{"compound": "SrNbNO2", "space_group": "I4cm", "method": "PBEsol+U", "volume [Å3/atom]": 13.1}